{"formula": "amorphous In-Zn oxide (In:Zn = 1:3)", "case": "O atom (bonded to 4 Zn; 3.76 Å from the defect) at an O vacancy holding one H (charge -1; as H on metal; the missing O was bonded to 1 In and 3 Zn; nearest metals In at 1.7 Å, Zn at 1.9 Å, Zn at 2.0 Å, Zn at 2.2 Å and Zn at 3.1 Å)", "xc": "HSE06 on r2SCAN geometries", "remark": "such values missed their lab check; a learned potential made the glass; it may ionize in a larger cell; metals trap two of the electrons, and in HSE06 such forms are almost never as stable as charge +1", "¹⁷O quadrupolar coupling constant C_Q [MHz]": 3.91}
{"formula": "rhombohedral LAO", "case": "fluorine-for-oxygen substitution neighboring a calcium-for-lanthanum substitution, charge 0, atom: F with 2 Al at 2.01 to 2.02 Å, 1 Ca at 2.51 Å and 3 La at 2.75 to 3.02 Å, part of the defect", "xc": "r²SCAN", "ground-state Bader charge of F [e]": -0.92}
{"formula": "Mo on Ti sites of the (131) twin boundary in the C54 polymorph of TiSi2", "case": "coverage of 2.74 solute atoms per nm², with c the longest axis and a the shortest", "xc": "r2SCAN + Landauer transport", "remark": "this method missed its lab check on pure metals' clean boundaries; the solute hardly binds there; the solute's site lies off the boundary plane; may not be converged", "solute contribution to the specific grain boundary resistance [fΩ m²]": 0.73, "area-specific resistance [fΩ m²]": 2.67, "R̄ [%]": 62.5, "area-normalized Landauer conductance [×10¹⁵ S/m²]": 0.2338}
{"formula": "FE Hf0.5Zr0.5O2(111) (Pca2_1) between (111)-oriented platinum plates with no voltage across them", "case": "6 cation planes thick, ordered alloy, fcc Pt strained to fit the film, abrupt single-domain model, polarization counted from cubic fluorite, with Nb in place of all the outermost cations and 1/2 O added for each outermost cation at its top interface", "xc": "TASK on r2SCAN+rVV10 geometries", "remark": "not checked against measurements; an electrode reconstructed; rough, as the potential in the film isn't linear", "ΦBn(P↑) − ΦBn(P↓), averaged over both interfaces [eV]": 0.09}
{"formula": "reaction Ru(cymene)(chd)* + O* → Ru(chd)* + cyclo[C(CH(CH3)2)CHCHC(CH3)(O)CHCH]* on Ru(10-15)", "case": "chd: 1,3-cyclohexadiene, cymene: p-cymene", "xc": "harmonic transition-state theory on RPBE//rev-vdW-DF2", "remark": "an adsorbate's ring lies on the surface, and has nearly left its metal; the barrier may be far too high, as the path may not begin at the reactant's lowest pose", "log₁₀(k1/s⁻¹), forward step, per site with θ = 1 for each adsorbed reactant, T = 200 °C": -20.8, "log₁₀(k1/s⁻¹), forward step, per site with θ = 1 for each adsorbed reactant, T = 300 °C": -14.9, "log₁₀(k1/s⁻¹), forward step, per site with θ = 1 for each adsorbed reactant, T = 400 °C": -10.8}
{"formula": "F replacing N in the TiN(001)/m-HfO2(010)/TiN(001) stack with 7.5 additional O per square nanometre", "case": "electrode termination layer at interface 1, number of Ti neighbours = 5, sheet density 9.4×10¹³/cm²", "xc": "HSE06", "remark": "one site in one model; includes a wider rearrangement of the stack; not checked against measurements", "formation energy at the Fermi energy of the electrode, using F2 and N2 molecules as chemical potential references [eV]": -3.94}
{"formula": "the aqueous oxidation of the Si-Sb bond of Si(OH)3-SbH2 (a cluster model of antimony-doped silicon) by HO2⁻", "case": "3 further explicit waters, etchant at 1 mol/L, multistep oxidation", "xc": "PBE0-D3(BJ)/SMD//B3LYP-D4", "remark": "this method missed its lab check", "Gibbs free energy barrier at 25 °C (largest rise from the reactants or any preceding minimum) [kJ mol⁻¹]": 43.2, "log10 of the per-bond transition state theory rate in s⁻¹ at 25 °C in 1 M etchant": 5.2}
{"formula": "amorphous mixed oxide of indium, gallium and zinc in the atomic proportions 2:3:1", "case": "O atom (neighbours Ga at 1.87 Å (which has 4 O), Ga at 1.91 Å (3 O), In at 2.24 Å (6 O); 5.46 Å from the defect) at an O vacancy holding one H (charge 0; as H on metal; the missing O was bonded to 1 In, 2 Ga and 1 Zn; nearest metals Ga at 1.8 Å, Ga at 2.2 Å, In at 2.4 Å, Zn at 2.9 Å and Ga at 3.6 Å)", "xc": "HSE06 on r2SCAN geometries", "remark": "a learned potential made the glass; it may ionize in a larger cell; this form is never the stable one in HSE06", "s contribution to the local spin moment in the PAW sphere [electrons]": 0.010, "p-orbital spin population in the atom's PAW sphere [electrons]": 0.041}
{"formula": "bare Ge(100), with buckled dimers (p(2×2))", "case": "surface Ge atom (bonded to 3 Ge, and to C of the adsorbate; 0.3 Å below the adsorbate-free surface's top heavy atom; Ge-Ge 2.47 to 2.57 Å, Ge-adsorbate C 1.99 Å) beside the adsorbed product of the step ZnEt* → Zn* + Et* (earlier: ZnEt2 dissociates at its bond to Et), coverage 0.78 per nm²", "xc": "r2SCAN ΔSCF on r2SCAN+rVV10 geometries", "remark": "its lab check passed, but had no case like this; a 3p hole stands in for the 3d one; the product may have lower forms", "binding energy Eb of the germanium 3d5/2 level with respect to the vacuum level of the surface without adsorbates (calibrated to one measured line) [eV]": 33.61, "Ge 3d5/2 BE shift from the substrate signal [eV]": -0.19, "initial-state part of BE(Ge 3d5/2) − BE(substrate Ge 3d5/2) [eV]": -0.32, "core-hole screening contribution to the Ge 3d5/2 BE shift relative to the substrate signal [eV]": 0.13}
{"formula": "bare rutile-phase TiO2(110) slab", "case": "ligand transfer O* + PCl3 → O-PCl2* + Cl*, which hands Cl to a top Ti atom (originally bonded to 5 O), 1.15 nm² surface cell", "xc": "HSE06-D3(BJ)//r2SCAN+rVV10", "remark": "not checked against measurements; sensitive to the slab's thickness", "reaction energy relative to the separated reactants, at the most favorable site found [eV]": -2.26}
{"formula": "molybdenite (molybdenum disulphide)", "sg": "#194", "case": "oxygen-for-sulfur substitution neighboring an oxygen-for-sulfur substitution, 2H polytype, at the measured lattice, charge 0, D3h symmetry, local vibrational mode: the 2nd highest of 4, shared by the defect's O and O", "xc": "r²SCAN", "E_kin(atom)/E_kin(mode) for the other of the two O atoms in the defect": 0.33, "mode kinetic energy fraction on one of the two defect O atoms": 0.33, "kinetic energy fraction of the mode localised on the largest contributor of the 3 Mo neighbours at 2.06 Å from the defect O": 0.07, "fraction of the mode's kinetic energy on a Mo atom 2.06 Å from the defect's O atom (2nd largest fraction among 3 such atoms)": 0.07, "3rd largest fractional contribution to the mode kinetic energy among the 3 Mo neighbors 2.06 Å away from the O of the defect": 0.07, "vibration angle from the c-axis for the other defect O atom [degrees]": 0}
{"formula": "wet-etch step in which OH⁻ breaks the Si-O bond of Si(OH)3-OH in water", "case": "no additional explicit H2O molecules, 1 mol/L etchant, associative route", "xc": "ωB97M-V/C-PCM//B3LYP-D4", "remark": "this method missed its lab check; the change with temperature is unreliable; with so few waters the barrier may be far off", "log10 of the per-bond transition state theory rate in s⁻¹ at 80 °C in 1 M etchant": 5.1}
{"formula": "bare tetragonal SrTiO3(001), TiO2-ended", "case": "ordered monolayer of the phosphonic acid C4H11O3P (R-PO(OH)2 → RPO3H* + H*, R = butyl, H* on a surface anion), grafting density 4.95 molecules/nm², 3 per simulation cell", "xc": "optB88-vdW on rev-vdW-DF2 geometries", "remark": "not checked against measurements; a proton has passed between the heads, so the equation gives their average form", "ΔE_rxn per molecule (vs uncoated surface + gas, negative if favourable) [eV]": -2.97}
{"formula": "wurtzite AlN", "sg": "P63mc", "case": "B on Al's site next to Zr on Al's site, charge -1, spin 1, about Cs symmetry, nucleus: Zr with 5 N at 2.13 to 2.60 Å, part of the defect and with the most spin", "xc": "PBEsol on HSE06 geometries", "remark": "sensitive to the k-mesh", "atomic spin population (Voronoi partitioning) [electrons]": 0.882}
{"formula": "θ-aluminum oxide", "sg": "#12", "case": "aluminum vacancy, Al site with 4 O ligands, mean bond length 1.77 Å, net spin moment 2 μB when the charge is -1 and 1 μB when it is -2, metastable geometry at charge -2", "xc": "HSE06", "remark": "the carrier changes its orbital on the way; such barriers missed their lab check, and real ones can be far lower", "non-radiative electron-capture barrier by Marcus theory, starting from charge state -1 [eV]": 1.51, "Marcus barrier height for hole trapping at the defect with charge -2 [eV]": 0.22}
{"formula": "α-cristobalite SiO2(101) with 2.4 OSiMe3 and 2.4 OH per nm²", "case": "C atom (in a molecule with no bond to the surface; bonded to 3 H and N; one of 6 alike) of intact adsorbed HfCp(NMe2)3, coverage 0.61 per nm²", "xc": "r2SCAN ΔSCF on r2SCAN+rVV10 geometries", "remark": "not checked against measurements; one of several forms of this termination", "C 1s binding energy shift vs. C bound to 3 H and N in HfCp(NMe2)3 vapor [eV]": -0.75, "initial-state shift ΔE_init(C 1s) relative to C bonded to 3 H and N in a free CpHf(NMe2)3 molecule [eV]": -0.23, "C 1s binding energy shift due to final-state effects (reference: C attached to 3 H and one N in an isolated CpHf(NMe2)3 molecule) [eV]": -0.52}
{"formula": "the gas-phase ligand exchange Pt(CH2CHCH2)2 + GeH4 → PtH(CH2CHCH2) + GeH3CH2CHCH2", "xc": "PW6B95-D3(BJ)//ωB97X-D3(BJ)", "remark": "not checked against measurements", "relative enthalpy ΔH of the singlet TS in step 2 of 2 at 298 K (separated reactants as zero) [kJ mol⁻¹]": 79.7}
{"formula": "added Ru atom in a-As2Se3", "case": "q = 0, average of the lowest-energy sites of the cells", "xc": "PBEsol on r2SCAN geometries", "remark": "not checked against measurements; a learned potential made the glass; charge or spin leaves the guest in some cells; the guest binds to a flaw of the glass in some cells; this method may prefer other sites", "solution energy with respect to elemental bulk Ru [eV]": -0.29, "insertion energy relative to an isolated Ru atom [eV]": -8.06}
{"formula": "gas-phase protolysis Pt(acac)2 + H2O2 → Pt(acac)(OOH) + Hacac", "case": "Hacac: acetylacetone (enol), acac: acetylacetonate", "xc": "PBE0-D3(BJ)//ωB97X-D3(BJ)", "remark": "the same calculation in ωB97M-V missed its lab check on transition metals' reaction enthalpies", "ΔrH(298 K) [kJ mol⁻¹]": 129.0}
{"formula": "defect complex V_O + 2 H near the heterointerface of an amorphous HfO2 film on amorphous SiO2", "case": "d_int = 1.2 Å (in a-HfO2, from interface #1)", "xc": "HSE06", "remark": "one site in one model; a nearby site is lower; a lower state of another sort isn't counted; a lower structure may be missing; the passivant doesn't stay bonded at the defect; not checked against measurements", "binding energy (positive if bound) relative to 2 separate atoms of interstitial H 3.8 Å into the amorphous HfO2, Fermi level at the VBM of amorphous HfO2 [eV]": -1.09, "binding energy (positive if bound) relative to 2 separate atoms of interstitial H 3.8 Å into the amorphous HfO2, Fermi level at mid-gap of amorphous HfO2 [eV]": -1.09}
{"formula": "elementary step SiH2I2* → SiH2I* + I* on the F-precovered (10.1 per nm²) Si-terminated RhSi(011) surface of MnP type, axes b < a < c", "case": "surface cell area 1.58 nm²", "xc": "harmonic transition-state theory on r2SCAN+rVV10//rev-vdW-DF2", "remark": "the same calculation in rev-vdW-DF2 missed its lab check on clean surfaces' barriers; the layer has a lower arrangement that the search missed; the barrier may be too high, as the path starts above the reactants' lowest state; the surface itself rearranges; counts from the reactant's rearranged layer; the top may be too high, as its layer is in a higher form than the reactant's; may include a further rebuilding of the surface", "log10 of the unblocked reaction probability per gas-surface encounter at 300 °C (no blocking by the layer)": -23.0}
{"formula": "gas-phase reaction AlH(CH3)2 + HN(CH3)2 → AlH(N(CH3)2)(CH3) + CH4", "xc": "PW6B95-D3(BJ)//ωB97X-D3(BJ)", "ΔrH(298 K) [kJ mol⁻¹]": -103.6}
{"formula": "splitting in aqueous solution, by the F⁻ anion with the NH4⁺ cation, of the Si–N bond in the Si(NH2)(OH)2-NH2 cluster used to model silicon nitride", "case": "3 extra explicit H2O, [preassociated etchant] = 1 M, associative alternative to the lowest-energy path found", "xc": "r2SCAN-D4/SMD//B3LYP-D4", "remark": "this method missed its lab check; ωB97M-V's Si-N barriers are far below those from measured etch rates", "Gibbs free energy barrier at 25 °C (largest rise from the reactants or any preceding minimum) [kJ mol⁻¹]": 38.2}
{"formula": "monoclinic gallium(III) oxide", "case": "zinc at an interstitial site, charge state +2", "xc": "r2SCAN + T-matrix", "remark": "not checked against measurements; the defect's scattering is probably a little low; a charged defect's resonance can depend on the cell's size", "lowest resonance frequency in phonon scattering from the phase shifts, including broad resonances [THz]": 2.5}